DFT results

## α-alumina (space group No. 167), complex of a La-for-Al substitution and a La-for-Al substitution, charge +1, spin 1/2, about C1 symmetry, nucleus: O with 2 Al at 1.88 to 1.94 Å and 2 La at 2.20 to 2.41 Å, 2.16 Å from the atom with the most spin
PBEsol on HSE06 geometries results
isotropic hyperfine parameter a for ¹⁷O: -41.3 MHz
uniaxial hyperfine constant b of the oxygen-17 nucleus (A∥ = a + 2b): -52.0 MHz
CQ(¹⁷O): -4.42 MHz
atomic spin population (Voronoi partitioning): 0.318 electrons

## titanium nitride, Be-for-Ti substitution
DFT-PBEsol results
remark: not checked against measurements
lowest principal elastic dipole moment (positive sign: defect expands the lattice): -6.6 eV
P2, elastic dipole tensor eigenvalue with P1 ≤ P2 ≤ P3 (positive for expansion): -6.6 eV
P1 (elastic dipole principal values ordered P1 ≥ P2 ≥ P3, positive for dilatation of the crystal): -4.2 eV

## purple plague (space group No. 225), vacancy-assisted Ni migration, replacing aluminum, with an aluminum-site vacancy as its partner
optB86b-vdW on r2SCAN geometries results
remark: the same calculation in r2SCAN missed its lab check; an upper bound
extrinsic diffusion activation energy (fixed vacancy concentration): 0.65 eV

## HZO (space group No. 7), complex of a Sc-for-Hf substitution and an O vacancy, 2Hf+1Zr-coordinated O site (mean 2.11 Å), net spin polarization 0 μB in the +1 charge state and 1 μB in the 0 charge state
DD-r2SCAN results
remark: the host also self-traps holes; such barriers missed their lab check, and real ones can be far lower
Marcus barrier height for hole trapping at the defect with charge 0: 2.34 eV